DFT results

Q: What does PET-OMat-S (machine-learned potential) give for Ru3CuAl4 in Pmmm?
A: The Hill shear modulus is 100.9 GPa, the Young's modulus E in the Hill approximation is 253.6 GPa, the Poisson's ratio (Voigt–Reuss–Hill average) is 0.257, the longitudinal wave speed c$_{L}$ in a polycrystal is 6.492 km s⁻¹, the aggregate shear-wave velocity V$_{S}$ is 3.714 km s⁻¹ and the elastic-constant Debye temperature T$_{D}$ is 516.3 K.

Q: What does DFT (r2SCAN) give for TlSbF$_{4}$ in C2?
A: The Hill shear modulus is 7.26 GPa, the Young's modulus E in the Hill approximation is 19.30 GPa and the longitudinal wave speed c$_{L}$ in a polycrystal is 2.215 km s⁻¹.

Task: estimate the MACE-MPA-0 (machine-learned potential) result for BaZrPI in R3m.
Answer: Hill shear modulus 18.48 GPa, Young's modulus E in the Hill approximation 46.97 GPa, elastic stiffness coefficient c$_{11}$ 56.11 GPa, elastic stiffness coefficient c$_{12}$ 16.58 GPa, elastic stiffness coefficient c$_{13}$ 25.41 GPa and elastic stiffness coefficient c$_{33}$ 63.16 GPa

Task: estimate the PET-OMat-S (machine-learned potential) result for MgCePd$_{2}$P$_{2}$ in P$\bar{3}$m1.
Answer: Hill shear modulus 39.16 GPa, Young's modulus E in the Hill approximation 103.2 GPa, elastic stiffness coefficient c$_{11}$ 225.9 GPa, elastic stiffness coefficient c$_{12}$ 98.20 GPa, elastic stiffness coefficient c$_{13}$ 56.27 GPa and elastic stiffness coefficient c$_{33}$ 89.94 GPa

Q: What does PET-OMat-S (machine-learned potential) give for YFe$_{3}$Ni$_{2}$ in P6/mmm?
A: The Hill shear modulus is 55.14 GPa, the Young's modulus E in the Hill approximation is 139.4 GPa, the elastic stiffness coefficient c$_{11}$ is 162.4 GPa, the elastic stiffness coefficient c$_{12}$ is 53.76 GPa, the elastic stiffness coefficient c$_{13}$ is 62.86 GPa and the elastic stiffness coefficient c$_{33}$ is 213.2 GPa.

Task: estimate the PET-MAD-S 1.6 (machine-learned potential) result for BaTaO3 in Pm-3m.
Answer: Hill shear modulus 99.82 GPa, Young's modulus E in the Hill approximation 252.0 GPa, elastic stiffness coefficient c$_{11}$ 368.9 GPa, elastic stiffness coefficient c$_{12}$ 80.50 GPa, elastic stiffness coefficient c$_{44}$ 77.74 GPa and Poisson's ratio (Voigt–Reuss–Hill average) 0.262

Q: What does PET-OMat-S (machine-learned potential) give for Pt$_{3}$Fe$_{3}$Cu$_{2}$ in Cmmm?
A: The Hill shear modulus is 65.04 GPa, the Young's modulus E in the Hill approximation is 173.7 GPa, the Poisson's ratio (Voigt–Reuss–Hill average) is 0.335, the longitudinal wave speed c$_{L}$ in a polycrystal is 4.410 km s⁻¹, the aggregate shear-wave velocity V$_{S}$ is 2.196 km s⁻¹ and the elastic-constant Debye temperature T$_{D}$ is 307.8 K.

Task: estimate the MACE-MPA-0 (machine-learned potential) result for GaVO$_{4}$ in Cmcm.
Answer: Hill shear modulus 50.28 GPa, Young's modulus E in the Hill approximation 126.6 GPa, Poisson's ratio (Voigt–Reuss–Hill average) 0.259, longitudinal wave speed c$_{L}$ in a polycrystal 6.094 km s⁻¹, aggregate shear-wave velocity V$_{S}$ 3.477 km s⁻¹ and elastic-constant Debye temperature T$_{D}$ 498.5 K

Q: What does PBEsol+D3 give for Li$_{2}$BrI in P4/mmm?
A: The Hill shear modulus is 20.68 GPa, the Young's modulus E in the Hill approximation is 50.40 GPa, the elastic stiffness coefficient c$_{11}$ is 56.75 GPa, the elastic stiffness coefficient c$_{12}$ is 17.65 GPa and the elastic stiffness coefficient c$_{13}$ is 13.72 GPa.

Q: What does MACE-MPA-0 (machine-learned potential) give for HfRh$_{4}$Zn$_{2}$Si in P4/mmm?
A: The Hill shear modulus is 73.45 GPa, the Young's modulus E in the Hill approximation is 197.6 GPa, the elastic stiffness coefficient c$_{11}$ is 308.0 GPa, the elastic stiffness coefficient c$_{12}$ is 141.1 GPa, the elastic stiffness coefficient c$_{13}$ is 190.4 GPa and the elastic stiffness coefficient c$_{33}$ is 250.7 GPa.

Task: estimate the MACE-MPA-0 (machine-learned potential) result for Nb$_{3}$Ru$_{6}$AlNi$_{2}$ in Immm.
Answer: Hill shear modulus 78.21 GPa, Young's modulus E in the Hill approximation 212.4 GPa, Poisson's ratio (Voigt–Reuss–Hill average) 0.358, longitudinal wave speed c$_{L}$ in a polycrystal 6.000 km s⁻¹, aggregate shear-wave velocity V$_{S}$ 2.822 km s⁻¹ and elastic-constant Debye temperature T$_{D}$ 387.8 K

Q: What does PET-MAD-S 1.6 (machine-learned potential) give for CdGa4P4Se in R3m?
A: The Hill shear modulus is 40.51 GPa, the Young's modulus E in the Hill approximation is 102.2 GPa, the elastic stiffness coefficient c$_{11}$ is 131.3 GPa, the elastic stiffness coefficient c$_{12}$ is 41.55 GPa, the elastic stiffness coefficient c$_{13}$ is 35.06 GPa and the elastic stiffness coefficient c$_{33}$ is 155.9 GPa.

Task: estimate the MACE-MPA-0 (machine-learned potential) result for BaVNiP$_{2}$ in I$\bar{4}$m2.
Answer: Hill shear modulus 42.55 GPa, Young's modulus E in the Hill approximation 107.6 GPa, elastic stiffness coefficient c$_{11}$ 134.9 GPa, elastic stiffness coefficient c$_{12}$ 40.15 GPa, elastic stiffness coefficient c$_{13}$ 55.67 GPa and elastic stiffness coefficient c$_{33}$ 111.4 GPa

Task: estimate the DFT (r2SCAN) result for A-type Y$_{2}$O$_{3}$.
Answer: Hill shear modulus 51.74 GPa, Young's modulus E in the Hill approximation 139.3 GPa, elastic stiffness coefficient c$_{11}$ 261.6 GPa, elastic stiffness coefficient c$_{12}$ 148.6 GPa and elastic stiffness coefficient c$_{13}$ 100.6 GPa
When Y2O3 (Ia-3) is measured, the Young's modulus is 181.1 GPa (polycrystal, 293 K). When Y2O3 (cubic, Ia-3) is measured, the shear modulus is 66.3 GPa.

Q: What does DFT (PBEsol) give for Na$_{2}$InBO$_{4}$ in I$\bar{4}$?
A: The Hill shear modulus is 32.96 GPa, the Young's modulus E in the Hill approximation is 87.74 GPa, the elastic stiffness coefficient c$_{11}$ is 173.2 GPa, the elastic stiffness coefficient c$_{12}$ is 43.78 GPa and the elastic stiffness coefficient c$_{13}$ is 79.11 GPa.

Task: estimate the SevenNet-0 (machine-learned potential) result for RbTlSc$_{2}$Te$_{4}$ in P$\bar{6}$m2.
Answer: Hill shear modulus 11.90 GPa, Young's modulus E in the Hill approximation 31.09 GPa, elastic stiffness coefficient c$_{11}$ 41.58 GPa, elastic stiffness coefficient c$_{12}$ 17.37 GPa, elastic stiffness coefficient c$_{13}$ 19.46 GPa and elastic stiffness coefficient c$_{33}$ 45.41 GPa